Formula  Space group  System  Functional  Result
VWSe2Te2  #187  -  PBEsol  total magnetic moment per atom 0.16 μB/atom
KSrRhH6  #216  +3% (110) biaxial strain, out-of-plane dimension fixed  PET-OMAD-S (machine-learned potential)  E_strain 5.218 meV per atom; mean in-plane normal stress in the tension-positive convention 2.068 GPa
CdHgS2  P3m1  -1.2% biaxial strain in the (0001) plane  Stillinger-Weber (force field)  E_strain 2.892 meV per atom; mean in-plane normal stress in the tension-positive convention -1.565 GPa
Cs4TlBr5  #79  ε_biax = +1% in the (001) plane  PBEsol  lowest optical-branch frequency at the BZ center (negative for an imaginary mode) 29.72 cm-1; one-third of the trace of the high-frequency dielectric tensor 2.948; isotropically averaged refractive index n(λ → ∞) 1.717; ne − no 0.003
CsCuSe  #63  -  PBEsol  theoretical minimum vertical band gap 1.471 eV
BiSb3Nb4O16  #1  -  r²SCAN  static k value 29.4
CaCO3  #44  -  B3PW91  theoretical bandgap 6.92 eV
Cs2KMoBrF5  #107  ε_biax = -3% in the (001) plane  r²SCAN  lowest optical-branch frequency at the BZ center (negative for an imaginary mode) 52.39 cm-1
GaPS2Se2  #5  -  N12  electron band mass 0.89 mₑ
TiMoPtAl5  Pmm2  -  PBEsol+DMFT  largest paramagnetic-state d-shell local moment at long times 0.218 μB; largest instantaneous d-shell magnetic moment 1.713 μB; quasiparticle mass enhancement 1.125
CdHgZn2Te4  P-42m  -  MACE-MPA-0+D3(BJ) (machine-learned potential)  G_VRH 14.78 GPa; Young's modulus (Voigt–Reuss–Hill average) 40.04 GPa; second-order elastic constant C11 55.00 GPa; second-order elastic constant C12 40.19 GPa; second-order elastic constant C13 40.63 GPa; second-order elastic constant C33 60.00 GPa
ThTeF2  Pmmn  -1.6% uniaxial strain along [001]  r²SCAN  lowest optical-branch frequency at the BZ center (negative for an imaginary mode) 65.52 cm-1